First-principles data

bare W(110) slab, surface W atom (bonded to 10 W, and to Si of the adsorbate; level with the adsorbate-free surface's top heavy atom) beside reacted Si(OEt)4 (split into C6H15O3Si (on W) and C2H5O (on W)), 0.88 nm⁻² coverage; RPBE ΔSCF on r²SCAN+rVV10 geometries (remark: its lab check passed, but had no case like this; other products may be lower); Fermi-referenced W 4f7/2 XPS binding energy calibrated to a single measured peak 30.89 eV; XPS chemical shift of W 4f7/2 from the substrate component -0.51 eV